Simulation summary

SnInRh2(100) slab (I4/mmm), 8.7 Å slab
functional: DFT-PBEsol
E_vac − EF: 4.66 eV

Cu7Rh3(110) slab (C2/m), 10.5 Å slab
functional: HISS
E_vac − EF: 4.65 eV

In6PtSr2(10-10) slab (P-3m1), 11.2 Å slab
functional: DFT-PBEsol
E_vac − EF: 3.14 eV

CeSi2 (I41/amd), (110) surface, 7.1 Å film
functional: r2SCAN+SOC
E_vac − EF: 3.71 eV

IrLaMgGe2(100) slab (I-4m2), 10.4 Å slab
functional: DFT-HSE06
E_vac − EF: 3.68 eV

CoY3Te(110) slab (P2_1/m), 13.8 Å slab
functional: DFT-PBEsol
E_vac − EF: 3.24 eV

ZnNiCaSr(11-20) slab (R3m), 4.2 Å slab
functional: DFT-PBEsol
E_vac − EF: 2.73 eV

SrLa4Te5 (I4/mmm), (100) surface, 9.1 Å film
functional: DFT-r2SCAN
E_vac − EF: 2.66 eV

AlZn5Ag4(110) slab (P4/mmm), 7.9 Å slab
functional: DFT-PBEsol
E_vac − EF: 4.41 eV

Mo2W2Ta(0001) slab (R-3m), 9.1 Å slab
functional: OFR2
E_vac − EF: 4.04 eV

Sc5Si2Te2, slab cut parallel to the (001) plane, ca. 11 Å thick, in the ordered crystal's own setting, outermost Sc sites occupied by La
functional: DFT-PBEsol
E_vac − EF: 2.37 eV

CuUO4(001) slab (P2_1/c), 11.4 Å slab
functional: DFT-PBEsol
E_vac − EF: 4.88 eV

Ni2TiSi3(101) slab (I4/mmm), 7.3 Å slab
functional: optPBE-vdW
E_vac − EF: 4.65 eV

ScLa2, slab cut parallel to the (110) plane, ~10 Å thick, outermost La replaced by Ag
functional: DFT-PBEsol
E_vac − EF: 3.57 eV

AgP2VS6, two-dimensional (2D) nanosheet
functional: WC
remark: not the ground state
E_vac − EF: 5.43 eV

CaInF6 (Fm-3m), (001) surface, 17.2 Å film
functional: DFT-HSE06
E_vac − EF: 11.08 eV

Ni4Zn3Ge (I4/mmm), (100) surface, 5.7 Å film
functional: DFT-PBEsol
E_vac − EF: 4.73 eV

Au6Cu5In (P2/m), (001) surface, 19.9 Å film
functional: DFT-PBEsol
E_vac − EF: 5.11 eV

ScSrAs(100) slab (P4/nmm), 10.6 Å slab
functional: DFT-r2SCAN
E_vac − EF: 3.19 eV

Sn4AuSb2(100) slab (C2/m), 17.8 Å slab
functional: DFT-r2SCAN
E_vac − EF: 4.37 eV

Sr4Mg3Ag, (110) film, about 11 Å thick (on the ordered crystal's own axes)
functional: DFT-PBEsol
E_vac − EF: 2.79 eV

Sc3Ru2Al (P4/mmm), (101) surface, 12.3 Å film
functional: DFT-HSE06
E_vac − EF: 3.76 eV

PdIrLa2(010) slab (P2_1/m), 8.7 Å slab
functional: DFT-PBEsol
E_vac − EF: 3.09 eV

RhSrBaGe(11-20) slab (R3m), 4.3 Å slab
functional: mBEEF
E_vac − EF: 2.62 eV

MoW6(100) slab (I4/mmm), 7.9 Å slab
functional: DFT-HSE06
remark: doubtful: the cells may differ in a second way, such as a distortion that only some of them made, so their differences needn't come from the stated change
E_vac − EF: 4.07 eV

GaCu4Pt(10-10) slab (P-3m1), 7.2 Å slab
functional: DFT-r2SCAN
E_vac − EF: 4.86 eV

Pt3LaSb(100) slab (I4mm), 6.2 Å slab
functional: DFT-r2SCAN
E_vac − EF: 3.80 eV

Nb2CN(100) slab (Imm2), 6.0 Å slab
functional: DFT-r2SCAN
E_vac − EF: 4.03 eV

Ga2CuRu(110) slab (P4/mmm), 4.4 Å slab
functional: TM
E_vac − EF: 4.71 eV

AgPt(110) slab (P4/nmm), 7.9 Å slab
functional: DFT-PBEsol
E_vac − EF: 4.99 eV

Ni2AsSe2 (P6_3/mmc), two-dimensional (2D) nanosheet, 2L
functional: DFT-r2SCAN
E_vac − EF: 5.36 eV

GaIrTiMg(110) slab (F-43m), 10.9 Å slab
functional: DFT (LDA)
E_vac − EF: 3.75 eV